formula & symmetry & system & method & density of states within about 0.4 eV of the Fermi energy [states/eV per atom] \\
\hline
rhombohedral TiW6 intermetallic & No. 166 & neutral missing tungsten atom (next to 3 Ti and 11 W), 28-atom supercell & DFT-LDA & 0.637 \\